Relaxed structures from a DFT study of these cases:
- a 2-atom Mn cluster on bare RuO2(110)
- a single Mn adatom on bare RuO2(110)
- a 3-atom Mn cluster on bare RuO2(110)
- a 4-atom Mn cluster on bare RuO2(110)
- a 5-atom Mn cluster on bare RuO2(110)
- a 6-atom Mn cluster on bare RuO2(110)

They can include metastable forms and reference structures, such as a clean host or a free molecule. Learned potentials proposed many of the starting structures, and made any amorphous part.

A slab (Mn3O72Ru36, net moment 5.1 μB), relaxed in r2SCAN+rVV10 with the first 36 atoms held:
111
Lattice="11.253 0 0 -4.1649 10.4539 0 0 0 27.3" pbc="T T F"
O 0 0 2
O 8.684 1.742 2
O 6.114 3.484 2
O 3.544 5.227 2
O 0.975 6.969 2
O -1.595 8.711 2
O 2.367 0.725 3.229
Ru 4.342 0.871 3.229
Ru 9.968 0.871 3.229
O 6.316 1.017 3.229
O -0.202 2.467 3.229
Ru 1.772 2.613 3.229
Ru 7.399 2.613 3.229
O 3.747 2.759 3.229
O 8.481 4.21 3.229
Ru -0.797 4.356 3.229
Ru 4.829 4.356 3.229
O 1.177 4.502 3.229
O 5.912 5.952 3.229
Ru 2.259 6.098 3.229
Ru 7.886 6.098 3.229
O -1.393 6.244 3.229
O 3.342 7.694 3.229
Ru -0.31 7.84 3.229
Ru 5.316 7.84 3.229
O 7.291 7.986 3.229
O 0.772 9.437 3.229
Ru -2.88 9.582 3.229
Ru 2.747 9.582 3.229
O 4.721 9.728 3.229
O 0 0 4.457
O 8.684 1.742 4.457
O 6.114 3.484 4.457
O 3.544 5.227 4.457
O 0.975 6.969 4.457
O -1.595 8.711 4.457
O 4.354 0.881 5.103
O 1.775 2.618 5.102
O -0.8 4.367 5.103
O 7.892 6.113 5.105
O 5.333 7.857 5.104
O 2.758 9.597 5.104
Ru 5.637 0.017 6.332
Ru 3.051 1.747 6.325
Ru 0.48 3.489 6.327
Ru -2.074 5.228 6.339
O 5.531 5.387 6.347
Ru 6.612 6.98 6.331
Ru 4.042 8.721 6.332
Ru 0.011 0.006 6.418
O 1.985 0.146 6.38
O 6.712 1.616 6.407
Ru 8.691 1.754 6.419
O -0.594 1.891 6.364
O 4.139 3.345 6.383
Ru 6.114 3.503 6.424
O 8.086 3.64 6.377
O 1.575 5.087 6.389
Ru 3.557 5.233 6.399
O -0.987 6.827 6.401
Ru 0.987 6.981 6.406
O 2.963 7.125 6.363
O 7.702 8.569 6.407
Ru -1.578 8.718 6.428
O 0.391 8.873 6.365
O 5.122 10.317 6.398
O 1.754 2.607 7.533
O 4.355 0.882 7.572
O -0.835 4.334 7.557
O 7.888 6.088 7.585
O 5.327 7.852 7.58
O 2.762 9.593 7.575
O 0.045 0.016 8.345
O 8.695 1.781 8.347
O 3.647 5.282 8.308
O 1.023 7.057 8.318
O 6.12 3.582 8.377
O -1.534 8.745 8.384
Ru 4.407 0.883 9.431
Ru 1.901 2.642 9.445
O 1.279 4.556 9.36
Ru 7.918 6.172 9.447
Ru 5.376 7.885 9.433
Ru 2.802 9.622 9.432
O -0.131 2.493 9.493
Ru -0.701 4.434 9.493
Ru 2.361 6.188 9.518
O 2.458 0.767 9.617
Ru 9.993 0.888 9.562
O 6.364 1.033 9.559
Ru 7.368 2.648 9.606
O 3.813 2.768 9.621
O -1.365 6.274 9.566
O 3.417 7.762 9.636
O 7.334 8.038 9.629
O 4.766 9.763 9.632
Ru 4.818 4.418 9.718
O 5.936 6.035 9.731
Ru -0.254 7.846 9.667
O 0.857 9.464 9.686
Ru -2.808 9.633 9.661
O 8.512 4.289 9.783
O 6.088 3.524 10.787
O -1.542 8.733 10.765
O 0.133 0.169 10.909
O 8.742 1.84 10.897
O 3.368 5.13 10.899
O 0.973 6.764 10.863
Mn 1.266 4.825 11.416
Mn 0.408 1.975 11.49
Mn 9.441 3.51 11.502

A slab (Mn3O72Ru36, net moment 0.8 μB), relaxed in RPBE with the first 36 atoms held:
111
Lattice="11.253 0 0 -4.1649 10.4539 0 0 0 27.3" pbc="T T F"
O 0 0 2
O 8.684 1.742 2
O 6.114 3.484 2
O 3.544 5.227 2
O 0.975 6.969 2
O -1.595 8.711 2
O 2.367 0.725 3.229
Ru 4.342 0.871 3.229
Ru 9.968 0.871 3.229
O 6.316 1.017 3.229
O -0.202 2.467 3.229
Ru 1.772 2.613 3.229
Ru 7.399 2.613 3.229
O 3.747 2.759 3.229
O 8.481 4.21 3.229
Ru -0.797 4.356 3.229
Ru 4.829 4.356 3.229
O 1.177 4.502 3.229
O 5.912 5.952 3.229
Ru 2.259 6.098 3.229
Ru 7.886 6.098 3.229
O -1.393 6.244 3.229
O 3.342 7.694 3.229
Ru -0.31 7.84 3.229
Ru 5.316 7.84 3.229
O 7.291 7.986 3.229
O 0.772 9.437 3.229
Ru -2.88 9.582 3.229
Ru 2.747 9.582 3.229
O 4.721 9.728 3.229
O 0 0 4.457
O 8.684 1.742 4.457
O 6.114 3.484 4.457
O 3.544 5.227 4.457
O 0.975 6.969 4.457
O -1.595 8.711 4.457
O 4.352 0.864 5.146
O 1.772 2.608 5.142
O -0.803 4.361 5.143
O 7.889 6.112 5.147
O 5.324 7.853 5.146
O 2.753 9.592 5.15
Ru 5.634 0.003 6.399
O 1.977 0.139 6.444
Ru 3.052 1.738 6.385
O -0.602 1.888 6.437
O 4.146 3.336 6.422
Ru 0.481 3.485 6.387
O 8.083 3.63 6.447
O 1.576 5.083 6.435
Ru -2.077 5.228 6.396
Ru 3.558 5.221 6.427
O 5.527 5.374 6.408
Ru 6.606 6.977 6.389
O 2.955 7.113 6.428
Ru 4.035 8.716 6.399
Ru 0.005 0.003 6.473
O 6.713 1.613 6.464
Ru 8.683 1.75 6.482
Ru 6.111 3.493 6.484
O -0.98 6.827 6.465
Ru 0.991 6.966 6.488
O 7.697 8.573 6.457
Ru -1.584 8.711 6.486
O 0.387 8.848 6.455
O 5.119 10.32 6.459
O 1.768 2.607 7.627
O -0.813 4.361 7.634
O 4.35 0.877 7.657
O 7.875 6.09 7.664
O 5.316 7.849 7.665
O 2.76 9.582 7.671
O 0.019 0.011 8.437
O 3.605 5.245 8.366
O 8.662 1.774 8.468
O 6.093 3.539 8.465
O 1.014 6.986 8.473
O -1.569 8.722 8.479
Ru 4.374 0.867 9.561
O -0.171 2.482 9.613
Ru 1.834 2.615 9.599
O 1.245 4.503 9.604
Ru 7.871 6.167 9.566
Ru 5.332 7.881 9.562
Ru 2.77 9.592 9.577
O 2.432 0.745 9.733
Ru 9.974 0.873 9.711
O 6.321 1.008 9.703
Ru 7.327 2.647 9.743
Ru -0.763 4.406 9.654
Ru 2.409 6.085 9.73
O -1.425 6.263 9.708
O 7.288 8.028 9.738
O 4.728 9.753 9.749
O 3.745 2.745 9.77
O 5.905 6.036 9.833
O 3.387 7.733 9.754
Ru -0.287 7.822 9.771
O 0.821 9.447 9.767
Ru -2.848 9.62 9.792
O 8.473 4.284 9.899
Ru 4.718 4.45 9.85
O 6.032 3.525 10.858
O -1.567 8.728 10.872
O 0.121 0.154 11.121
O 8.703 1.824 11.068
O 0.973 6.755 11.052
O 3.449 5.17 11.168
Mn 0.809 4.899 11.629
Mn 0.392 1.947 11.705
Mn 9.462 3.45 11.687

A slab (Mn3O72Ru36, net moment 3 μB), relaxed in r2SCAN+rVV10 with the first 36 atoms held:
111
Lattice="11.253 0 0 -4.1649 10.4539 0 0 0 27.3" pbc="T T F"
O 0 0 2
O 8.684 1.742 2
O 6.114 3.484 2
O 3.544 5.227 2
O 0.975 6.969 2
O -1.595 8.711 2
O 2.367 0.725 3.229
Ru 4.342 0.871 3.229
Ru 9.968 0.871 3.229
O 6.316 1.017 3.229
O -0.202 2.467 3.229
Ru 1.772 2.613 3.229
Ru 7.399 2.613 3.229
O 3.747 2.759 3.229
O 8.481 4.21 3.229
Ru -0.797 4.356 3.229
Ru 4.829 4.356 3.229
O 1.177 4.502 3.229
O 5.912 5.952 3.229
Ru 2.259 6.098 3.229
Ru 7.886 6.098 3.229
O -1.393 6.244 3.229
O 3.342 7.694 3.229
Ru -0.31 7.84 3.229
Ru 5.316 7.84 3.229
O 7.291 7.986 3.229
O 0.772 9.437 3.229
Ru -2.88 9.582 3.229
Ru 2.747 9.582 3.229
O 4.721 9.728 3.229
O 0 0 4.457
O 8.684 1.742 4.457
O 6.114 3.484 4.457
O 3.544 5.227 4.457
O 0.975 6.969 4.457
O -1.595 8.711 4.457
O 4.34 0.873 5.104
O 1.772 2.615 5.107
O -0.796 4.356 5.107
O 7.889 6.096 5.104
O 5.319 7.837 5.101
O 2.744 9.584 5.101
Ru 5.623 0.001 6.324
Ru 3.054 1.744 6.34
Ru 0.487 3.485 6.338
Ru -2.079 5.225 6.34
Ru 6.604 6.966 6.325
Ru 4.032 8.711 6.326
O 1.976 0.145 6.388
O 6.705 1.598 6.382
Ru 8.68 1.744 6.405
O -0.596 1.887 6.382
O 4.141 3.338 6.389
Ru 6.114 3.484 6.428
O 8.088 3.631 6.389
O 1.571 5.082 6.383
Ru 3.548 5.225 6.406
O 5.523 5.37 6.381
O -1.001 6.824 6.389
Ru 0.972 6.972 6.406
O 2.949 7.115 6.377
O 7.687 8.562 6.381
Ru -1.596 8.711 6.428
O 0.375 8.861 6.382
O 5.114 10.308 6.377
Ru -4.161 10.451 6.405
O 4.344 0.869 7.574
O 1.771 2.615 7.58
O -0.795 4.355 7.581
O 7.884 6.099 7.575
O 5.317 7.84 7.56
O 2.746 9.582 7.56
O 8.66 1.748 8.325
O 3.568 5.222 8.327
O 0.961 6.989 8.327
O -4.151 10.434 8.325
O 6.117 3.483 8.394
O -1.597 8.714 8.393
Ru 4.366 0.854 9.432
Ru 1.799 2.597 9.442
Ru -0.822 4.374 9.443
Ru 7.861 6.114 9.433
Ru 5.329 7.832 9.413
Ru 2.734 9.591 9.413
Ru 9.93 0.814 9.515
Ru 2.298 6.154 9.517
O 2.401 0.737 9.606
O 3.751 2.724 9.603
O 8.479 4.245 9.606
O 5.897 5.961 9.649
O -1.427 6.235 9.604
O 3.365 7.729 9.56
O 0.786 9.427 9.648
O 4.699 9.695 9.552
O 6.332 1.005 9.653
O -0.203 2.466 9.658
Ru 7.414 2.627 9.672
Ru 4.819 4.34 9.667
O 1.179 4.504 9.659
Ru -0.321 7.825 9.667
O 7.274 7.996 9.653
Ru -2.873 9.602 9.672
O 6.119 3.483 10.773
O -1.598 8.715 10.773
O -0.011 0.095 10.894
O 8.776 1.767 10.893
O 3.455 5.2 10.891
O 0.983 6.877 10.891
Mn -0.657 1.799 11.665
Mn 1.644 5.192 11.664
Mn 0.481 3.515 13.297

A slab (Mn3O72Ru36, net moment 5.8 μB), relaxed in RPBE with the first 36 atoms held:
111
Lattice="11.253 0 0 -4.1649 10.4539 0 0 0 27.3" pbc="T T F"
O 0 0 2
O 8.684 1.742 2
O 6.114 3.484 2
O 3.544 5.227 2
O 0.975 6.969 2
O -1.595 8.711 2
O 2.367 0.725 3.229
Ru 4.342 0.871 3.229
Ru 9.968 0.871 3.229
O 6.316 1.017 3.229
O -0.202 2.467 3.229
Ru 1.772 2.613 3.229
Ru 7.399 2.613 3.229
O 3.747 2.759 3.229
O 8.481 4.21 3.229
Ru -0.797 4.356 3.229
Ru 4.829 4.356 3.229
O 1.177 4.502 3.229
O 5.912 5.952 3.229
Ru 2.259 6.098 3.229
Ru 7.886 6.098 3.229
O -1.393 6.244 3.229
O 3.342 7.694 3.229
Ru -0.31 7.84 3.229
Ru 5.316 7.84 3.229
O 7.291 7.986 3.229
O 0.772 9.437 3.229
Ru -2.88 9.582 3.229
Ru 2.747 9.582 3.229
O 4.721 9.728 3.229
O 0 0 4.457
O 8.684 1.742 4.457
O 6.114 3.484 4.457
O 3.544 5.227 4.457
O 0.975 6.969 4.457
O -1.595 8.711 4.457
O 4.347 0.877 5.145
O 1.783 2.615 5.138
O -0.799 4.366 5.138
O 7.89 6.105 5.145
O 5.323 7.847 5.145
O 2.751 9.592 5.145
Ru 5.629 0.008 6.392
O 1.975 0.143 6.444
Ru 3.056 1.746 6.387
O -0.595 1.888 6.422
Ru 0.492 3.491 6.375
O 8.086 3.629 6.443
O 1.578 5.093 6.437
Ru -2.078 5.227 6.387
O 5.519 5.372 6.436
Ru 6.608 6.974 6.392
O 2.951 7.117 6.432
Ru 4.036 8.718 6.387
O 0.379 8.857 6.437
Ru 0.004 0.009 6.483
O 6.718 1.611 6.469
Ru 8.691 1.749 6.484
O 4.144 3.349 6.455
Ru 6.115 3.492 6.484
Ru 3.549 5.233 6.461
O -0.991 6.831 6.455
Ru 0.979 6.976 6.461
O 7.694 8.579 6.469
Ru -1.588 8.715 6.484
O 5.122 10.32 6.456
O 1.734 2.615 7.629
O -0.781 4.321 7.629
O 4.344 0.862 7.658
O 7.877 6.096 7.658
O 5.311 7.842 7.652
O 2.75 9.579 7.652
O 3.573 5.246 8.437
O 0.982 7.003 8.437
O 0.018 0.049 8.459
O 8.723 1.777 8.459
O 6.135 3.517 8.478
O -1.573 8.742 8.478
Ru 4.386 0.861 9.555
Ru 1.875 2.565 9.554
Ru -0.88 4.433 9.554
O 1.178 4.502 9.597
Ru 7.861 6.135 9.555
Ru 5.324 7.866 9.55
Ru 2.768 9.599 9.55
O 6.335 1 9.699
O 3.789 2.739 9.709
Ru 2.291 6.144 9.684
O -1.427 6.275 9.708
O 3.371 7.737 9.732
O 7.268 7.997 9.7
O 4.717 9.722 9.707
O 2.422 0.734 9.817
Ru 9.969 0.872 9.846
Ru 7.418 2.614 9.8
O 8.47 4.264 9.816
Ru 4.845 4.363 9.781
O 5.902 6.001 9.772
Ru -0.309 7.857 9.781
O 0.821 9.446 9.771
Ru -2.886 9.6 9.8
O -0.163 2.525 9.908
O 6.113 3.47 10.898
O -1.608 8.705 10.898
O 8.684 1.727 10.972
O 7.074 10.448 10.972
O 3.511 5.203 11.142
O 0.966 6.93 11.142
Mn 0.638 3.707 11.354
Mn 1.997 5.711 12.016
Mn 0.98 4.223 13.701

A slab (Mn4O72Ru36, net moment 2.2 μB), relaxed in PBEsol with the first 36 atoms held:
112
Lattice="11.253 0 0 -4.1649 10.4539 0 0 0 27.3" pbc="T T F"
O 0 0 2
O 8.684 1.742 2
O 6.114 3.484 2
O 3.544 5.227 2
O 0.975 6.969 2
O -1.595 8.711 2
O 2.367 0.725 3.229
Ru 4.342 0.871 3.229
Ru 9.968 0.871 3.229
O 6.316 1.017 3.229
O -0.202 2.467 3.229
Ru 1.772 2.613 3.229
Ru 7.399 2.613 3.229
O 3.747 2.759 3.229
O 8.481 4.21 3.229
Ru -0.797 4.356 3.229
Ru 4.829 4.356 3.229
O 1.177 4.502 3.229
O 5.912 5.952 3.229
Ru 2.259 6.098 3.229
Ru 7.886 6.098 3.229
O -1.393 6.244 3.229
O 3.342 7.694 3.229
Ru -0.31 7.84 3.229
Ru 5.316 7.84 3.229
O 7.291 7.986 3.229
O 0.772 9.437 3.229
Ru -2.88 9.582 3.229
Ru 2.747 9.582 3.229
O 4.721 9.728 3.229
O 0 0 4.457
O 8.684 1.742 4.457
O 6.114 3.484 4.457
O 3.544 5.227 4.457
O 0.975 6.969 4.457
O -1.595 8.711 4.457
O 4.353 0.863 5.11
O 1.772 2.613 5.105
O -0.809 4.363 5.11
O 7.878 6.104 5.114
O 5.316 7.84 5.121
O 2.755 9.577 5.114
Ru 3.063 1.738 6.312
Ru 0.482 3.488 6.312
Ru 9.164 5.231 6.327
Ru 6.598 6.971 6.339
Ru 4.034 8.709 6.34
Ru 1.469 10.449 6.327
O 1.968 0.134 6.372
O 6.712 1.604 6.383
Ru 8.68 1.742 6.399
O -0.604 1.877 6.374
O 4.149 3.349 6.372
Ru 6.118 3.484 6.399
O 8.086 3.623 6.38
O 1.576 5.093 6.374
Ru 3.546 5.229 6.365
O 5.519 5.363 6.37
O -0.993 6.828 6.38
Ru 0.973 6.972 6.399
O 2.94 7.112 6.369
O 7.692 8.569 6.371
Ru -1.594 8.708 6.399
O 0.373 8.852 6.383
O 5.114 10.317 6.368
Ru 7.087 10.451 6.365
O 4.352 0.864 7.531
O 1.772 2.613 7.491
O -0.807 4.362 7.531
O 7.879 6.102 7.565
O 5.316 7.84 7.585
O 2.753 9.578 7.565
O 3.602 5.312 8.27
O 7.03 10.368 8.27
O 8.639 1.732 8.355
O 6.159 3.494 8.355
O 0.968 7.015 8.356
O -1.587 8.666 8.355
O 2.384 0.72 9.329
O -0.213 2.481 9.329
O 3.758 2.746 9.329
O 1.16 4.507 9.329
Ru 1.772 2.613 9.421
Ru 7.868 6.11 9.44
Ru 2.765 9.57 9.44
Ru 4.405 0.828 9.471
Ru 9.946 0.818 9.491
Ru -0.86 4.398 9.471
Ru 4.852 4.408 9.491
Ru 2.3 6.139 9.491
Ru 5.316 7.84 9.471
Ru -2.921 9.542 9.491
O 6.346 0.977 9.646
Ru 7.399 2.613 9.643
O 8.452 4.25 9.646
O 5.913 5.982 9.641
O -1.441 6.256 9.647
O 3.369 7.707 9.641
Ru -0.31 7.84 9.643
O 7.264 7.973 9.641
O 0.82 9.424 9.647
O 4.72 9.699 9.641
O 8.919 1.911 10.805
O 5.879 3.315 10.805
O 0.905 6.687 10.805
O -1.525 8.993 10.805
O 0.261 0.385 10.995
O 3.284 4.841 10.995
Mn 2.27 0.499 11.2
Mn -0.377 2.295 11.199
Mn 3.922 2.931 11.199
Mn 1.275 4.728 11.2

A slab (Mn4O72Ru36, net moment 0.4 μB), relaxed in PBEsol with the first 36 atoms held:
112
Lattice="11.253 0 0 -4.1649 10.4539 0 0 0 27.3" pbc="T T F"
O 0 0 2
O 8.684 1.742 2
O 6.114 3.484 2
O 3.544 5.227 2
O 0.975 6.969 2
O -1.595 8.711 2
O 2.367 0.725 3.229
Ru 4.342 0.871 3.229
Ru 9.968 0.871 3.229
O 6.316 1.017 3.229
O -0.202 2.467 3.229
Ru 1.772 2.613 3.229
Ru 7.399 2.613 3.229
O 3.747 2.759 3.229
O 8.481 4.21 3.229
Ru -0.797 4.356 3.229
Ru 4.829 4.356 3.229
O 1.177 4.502 3.229
O 5.912 5.952 3.229
Ru 2.259 6.098 3.229
Ru 7.886 6.098 3.229
O -1.393 6.244 3.229
O 3.342 7.694 3.229
Ru -0.31 7.84 3.229
Ru 5.316 7.84 3.229
O 7.291 7.986 3.229
O 0.772 9.437 3.229
Ru -2.88 9.582 3.229
Ru 2.747 9.582 3.229
O 4.721 9.728 3.229
O 0 0 4.457
O 8.684 1.742 4.457
O 6.114 3.484 4.457
O 3.544 5.227 4.457
O 0.975 6.969 4.457
O -1.595 8.711 4.457
O 4.342 0.853 5.109
O 1.772 2.605 5.109
O -0.806 4.351 5.106
O 7.864 6.092 5.11
O 5.301 7.822 5.114
O 2.739 9.562 5.11
Ru 3.051 1.736 6.316
Ru 0.484 3.488 6.315
Ru 9.165 5.216 6.314
Ru 6.59 6.961 6.327
Ru 4.021 8.694 6.328
O 5.101 10.3 6.332
Ru 1.462 10.44 6.319
O 1.951 0.133 6.378
O 6.714 1.591 6.374
Ru 8.683 1.723 6.399
O -0.603 1.879 6.371
O 4.143 3.336 6.373
Ru 6.112 3.469 6.408
O 8.085 3.604 6.4
O 1.566 5.087 6.372
Ru 3.538 5.215 6.401
O 5.508 5.348 6.397
O -1.005 6.821 6.356
Ru 0.959 6.962 6.413
O 2.931 7.094 6.404
O 7.675 8.568 6.352
Ru -1.61 8.704 6.379
O 0.364 8.841 6.387
Ru 7.069 10.453 6.352
O 4.343 0.856 7.524
O 1.789 2.615 7.519
O -0.803 4.381 7.513
O 7.886 6.099 7.545
O 5.304 7.838 7.561
O 2.753 9.57 7.555
O 8.675 1.651 8.343
O 3.536 5.183 8.331
O -1.598 8.643 8.318
O 6.982 10.358 8.254
O 6.113 3.424 8.356
O 0.921 6.968 8.374
O 2.388 0.668 9.421
Ru 4.399 0.832 9.4
O -0.221 2.439 9.406
Ru 7.816 6.043 9.419
Ru 5.253 7.78 9.44
Ru -3.021 9.468 9.39
Ru 2.76 9.549 9.432
Ru 1.772 2.539 9.485
Ru -0.847 4.317 9.484
O 1.168 4.449 9.466
Ru 2.257 6.091 9.55
O 0.808 9.432 9.539
Ru 9.96 0.784 9.61
O 6.346 0.959 9.62
Ru 7.432 2.592 9.622
O 3.746 2.659 9.574
O 8.463 4.211 9.554
Ru 4.804 4.277 9.614
O 5.864 5.916 9.55
O 3.307 7.668 9.577
Ru -0.344 7.909 9.609
O 7.199 7.897 9.592
O 4.707 9.655 9.68
O -1.479 6.246 9.804
O 6.117 3.442 10.676
O 0.894 6.901 10.848
O -1.643 9.003 10.795
O 8.87 1.903 10.858
O 3.424 5.016 10.874
Mn 1.715 0.393 11.158
O -0.077 0.657 11.409
Mn -0.532 2.53 11.351
Mn 1.834 4.138 11.391
Mn -0.256 5.573 11.443

A slab (Mn4O72Ru36, net moment 10.1 μB), relaxed in PBEsol with the first 36 atoms held:
112
Lattice="11.253 0 0 -4.1649 10.4539 0 0 0 27.3" pbc="T T F"
O 0 0 2
O 8.684 1.742 2
O 6.114 3.484 2
O 3.544 5.227 2
O 0.975 6.969 2
O -1.595 8.711 2
O 2.367 0.725 3.229
Ru 4.342 0.871 3.229
Ru 9.968 0.871 3.229
O 6.316 1.017 3.229
O -0.202 2.467 3.229
Ru 1.772 2.613 3.229
Ru 7.399 2.613 3.229
O 3.747 2.759 3.229
O 8.481 4.21 3.229
Ru -0.797 4.356 3.229
Ru 4.829 4.356 3.229
O 1.177 4.502 3.229
O 5.912 5.952 3.229
Ru 2.259 6.098 3.229
Ru 7.886 6.098 3.229
O -1.393 6.244 3.229
O 3.342 7.694 3.229
Ru -0.31 7.84 3.229
Ru 5.316 7.84 3.229
O 7.291 7.986 3.229
O 0.772 9.437 3.229
Ru -2.88 9.582 3.229
Ru 2.747 9.582 3.229
O 4.721 9.728 3.229
O 0 0 4.457
O 8.684 1.742 4.457
O 6.114 3.484 4.457
O 3.544 5.227 4.457
O 0.975 6.969 4.457
O -1.595 8.711 4.457
O 4.342 0.871 5.11
O 1.772 2.613 5.11
O -0.791 4.351 5.108
O 7.894 6.093 5.102
O 5.309 7.846 5.102
O 2.74 9.586 5.108
Ru 5.626 0 6.32
Ru 3.057 1.742 6.321
Ru 0.488 3.484 6.32
Ru -2.079 5.224 6.314
Ru 6.601 6.969 6.295
Ru 4.028 8.714 6.314
Ru -0.001 0.001 6.389
O 1.969 0.137 6.376
O 6.716 1.604 6.379
Ru 8.684 1.742 6.408
O -0.602 1.881 6.379
O 4.146 3.347 6.375
Ru 6.116 3.483 6.389
O 8.084 3.621 6.38
O 1.574 5.09 6.379
Ru 3.542 5.228 6.389
O 5.511 5.362 6.359
O -0.993 6.831 6.38
Ru 0.975 6.969 6.408
O 2.943 7.107 6.38
O 7.691 8.576 6.359
Ru -1.593 8.71 6.389
O 0.375 8.848 6.379
O 5.119 10.317 6.38
O 4.336 0.875 7.542
O 1.779 2.609 7.542
O -0.786 4.348 7.544
O 7.869 6.11 7.498
O 5.334 7.829 7.498
O 2.736 9.59 7.544
O 11.234 0.013 8.323
O 6.133 3.471 8.323
O 3.525 5.239 8.323
O -1.575 8.699 8.323
O 8.684 1.742 8.371
O 0.974 6.969 8.371
Ru 4.34 0.872 9.412
Ru 1.774 2.611 9.412
Ru -0.733 4.311 9.412
Ru 7.999 6.021 9.39
Ru 5.203 7.917 9.39
Ru 2.682 9.626 9.412
Ru 4.797 4.308 9.508
O 5.922 5.967 9.469
O 7.281 7.971 9.471
Ru -2.848 9.629 9.508
O 2.392 0.761 9.554
Ru 9.95 0.855 9.623
O 6.278 1.041 9.601
O -0.164 2.443 9.601
Ru 7.418 2.629 9.623
O 3.722 2.723 9.554
O 8.556 4.197 9.577
O 1.214 4.475 9.601
Ru 2.267 6.121 9.623
O -1.353 6.179 9.578
Ru -0.318 7.817 9.623
O 3.302 7.759 9.577
O 0.735 9.463 9.601
O 4.646 9.741 9.578
O 8.684 1.742 10.708
O 0.974 6.969 10.708
O 6.149 3.592 10.884
O 3.632 5.299 10.884
O -1.683 8.639 10.884
O 7.054 10.346 10.884
Mn 6.6 6.967 11.012
Mn 5.309 5.064 11.654
Mn -3.362 8.871 11.652
Mn 6.6 6.967 13.173

A slab (Mn4O72Ru36, net moment 3.6 μB), relaxed in PBEsol with the first 36 atoms held:
112
Lattice="11.253 0 0 -4.1649 10.4539 0 0 0 27.3" pbc="T T F"
O 0 0 2
O 8.684 1.742 2
O 6.114 3.484 2
O 3.544 5.227 2
O 0.975 6.969 2
O -1.595 8.711 2
O 2.367 0.725 3.229
Ru 4.342 0.871 3.229
Ru 9.968 0.871 3.229
O 6.316 1.017 3.229
O -0.202 2.467 3.229
Ru 1.772 2.613 3.229
Ru 7.399 2.613 3.229
O 3.747 2.759 3.229
O 8.481 4.21 3.229
Ru -0.797 4.356 3.229
Ru 4.829 4.356 3.229
O 1.177 4.502 3.229
O 5.912 5.952 3.229
Ru 2.259 6.098 3.229
Ru 7.886 6.098 3.229
O -1.393 6.244 3.229
O 3.342 7.694 3.229
Ru -0.31 7.84 3.229
Ru 5.316 7.84 3.229
O 7.291 7.986 3.229
O 0.772 9.437 3.229
Ru -2.88 9.582 3.229
Ru 2.747 9.582 3.229
O 4.721 9.728 3.229
O 0 0 4.457
O 8.684 1.742 4.457
O 6.114 3.484 4.457
O 3.544 5.227 4.457
O 0.975 6.969 4.457
O -1.595 8.711 4.457
O 4.353 0.863 5.107
O 1.772 2.614 5.101
O -0.808 4.363 5.107
O 7.879 6.103 5.112
O 5.316 7.84 5.12
O 2.754 9.578 5.112
Ru 3.062 1.739 6.307
Ru 0.483 3.488 6.307
Ru 9.165 5.231 6.325
Ru 6.599 6.971 6.339
Ru 4.034 8.71 6.339
Ru 1.467 10.45 6.325
O 1.967 0.133 6.374
O 6.712 1.605 6.383
Ru 8.68 1.742 6.404
O -0.604 1.877 6.374
O 4.149 3.35 6.373
Ru 6.117 3.485 6.404
O 8.085 3.622 6.383
O 1.577 5.094 6.374
Ru 3.546 5.23 6.369
O 5.519 5.363 6.37
O -0.993 6.829 6.384
Ru 0.974 6.973 6.404
O 2.941 7.112 6.371
O 7.692 8.568 6.37
Ru -1.594 8.708 6.404
O 0.373 8.851 6.383
O 5.114 10.317 6.37
Ru 7.087 10.451 6.369
O 4.35 0.866 7.527
O 1.772 2.614 7.483
O -0.805 4.361 7.527
O 7.879 6.102 7.563
O 5.316 7.84 7.583
O 2.753 9.578 7.563
O 3.602 5.311 8.271
O 7.031 10.369 8.271
O 8.64 1.733 8.356
O 6.157 3.494 8.356
O 0.967 7.013 8.357
O -1.587 8.667 8.357
O 2.382 0.719 9.324
O -0.213 2.479 9.323
O 3.757 2.748 9.324
O 1.162 4.508 9.324
Ru 1.772 2.613 9.403
Ru 7.869 6.109 9.438
Ru 2.763 9.571 9.438
Ru 4.405 0.828 9.462
Ru 9.946 0.819 9.489
Ru -0.86 4.398 9.462
Ru 4.852 4.408 9.49
Ru 2.299 6.138 9.49
Ru 5.316 7.84 9.476
Ru -2.919 9.543 9.49
O 6.346 0.978 9.64
Ru 7.399 2.613 9.642
O 8.451 4.249 9.64
O 5.913 5.983 9.633
O -1.44 6.257 9.641
O 3.37 7.707 9.634
Ru -0.31 7.84 9.642
O 7.263 7.974 9.634
O 0.82 9.424 9.641
O 4.72 9.698 9.633
O 8.917 1.911 10.805
O 5.881 3.316 10.805
O 0.905 6.687 10.806
O -1.525 8.993 10.806
O 0.276 0.409 11.03
O 3.269 4.817 11.03
Mn 2.263 0.493 11.196
Mn -0.38 2.289 11.194
Mn 3.925 2.937 11.194
Mn 1.283 4.733 11.196
